Calculated properties

PBEsol run on FeRhNi2(100) surface (space group I4/mmm), film thickness 5.3 Å finished: mean distance to the nearest neighbour = 2.473 Å, distance between the film's outermost nuclei = 3.581 Å, shortest distance between two atoms = 2.443 Å